Simulation summary

Task: estimate the Boltzmann equation in r2SCAN+U result for Sr2AgCu2V3O12 (I41/a) (temperature: 400).
Answer: mean width of the phonons, as a share of their frequency, at 400 K by the Boltzmann equation in r2SCAN+U 6.68 % and share of the lattice thermal conductivity that is tunnelling between modes at 400 K by the Boltzmann equation in r2SCAN+U 73.91 %